First-principles data

Task: estimate the DFT-PBEsol result for Ba2Au2CoO2Se2 (#139) (using the Ba2Ag2CoO2Se2 cell parameters) (remark: without LO-TO splitting).
Answer: highest Γ-point phonon frequency 389 cm-1